DFT results

Formula	Symmetry	Theory	Result
cubic RaZrS3	Pm-3m, No. 221	derived from perturbation theory for the dielectric response (r²SCAN)	greatest of the three principal refractive indices 2.91; maximum principal-axis Born charge Z* for Zr 8.03 e
orthorhombic KLi2As	Pmmn, No. 59	PBE	calculated smallest direct band-gap energy Eg,dir 0.69 eV